Calculations on a (001) film of Cd (about 11 Å thick) with DFT-PBE yield a density of electronic states g(E) within roughly 0.2 eV on either side of the Fermi level of 0.441 states/eV per atom. With DFT-PBE, we obtain for the (110) surface of Mo6W (C2/m, No. 12) (4.3 Å thick) a density of electronic states g(E) within roughly 0.2 eV on either side of the Fermi level of 1.173 states/eV per atom. With PW91, we obtain for the (001) surface of Hf2Au (I4/mmm) (5.8 Å film) a density of electronic states g(E) within roughly 0.2 eV on either side of the Fermi level of 1.976 states/eV per atom. With DFT-PBEsol, we obtain for TiNbCu2 (P4mm) a density of electronic states g(E) within roughly 0.2 eV on either side of the Fermi level of 0.531 states/eV per atom and an average Fermi velocity of 3.579 10⁵ m/s. With WC, we obtain for the (010) surface of AsNb2P (Imm2, No. 44) (6.8 Å thick) a density of electronic states g(E) within roughly 0.2 eV on either side of the Fermi level of 0.580 states/eV per atom. With DFT (r2SCAN), we obtain for the (10-10) surface of CoSiTi (P-62m, No. 189) (5.2 Å thick) a density of electronic states g(E) within roughly 0.2 eV on either side of the Fermi level of 1.059 states/eV per atom. Calculations on the (010) surface of NiPtSi2Ti2 (P21/m, No. 11) (5.6 Å thick) with DFT-PBE yield a density of electronic states g(E) within roughly 0.2 eV on either side of the Fermi level of 1.004 states/eV per atom. With rev-vdW-DF2, we obtain for a nanosheet of MoS6VW (Cm, No. 8) (1L) a density of electronic states g(E) within roughly 0.2 eV on either side of the Fermi level of 0.448 states/eV per atom. Calculations on the (11-20) surface of FePdSi4 (R-3m, No. 166) (3.8 Å thick) with DFT (LDA) yield a density of electronic states g(E) within roughly 0.2 eV on either side of the Fermi level of 0.571 states/eV per atom, a near-EF spin polarization of -20.90 % and a largest atomic spin magnetic moment of 0.512 μB. Calculations on WC-type molybdenum mononitride (P-6m2, No. 187) with DFT (r2SCAN) yield a density of electronic states g(E) within roughly 0.2 eV on either side of the Fermi level of 0.540 states/eV per atom and an average Fermi velocity of 6.373 10⁵ m/s. With DFT (LDA), we obtain for GePd2Si (Pmc21, No. 26) a density of electronic states g(E) within roughly 0.2 eV on either side of the Fermi level of 0.244 states/eV per atom. Calculations on AlBi2In (Amm2, No. 38) with DFT-PBEsol yield a density of electronic states g(E) within roughly 0.2 eV on either side of the Fermi level of 0.361 states/eV per atom and an average Fermi velocity of 9.646 10⁵ m/s.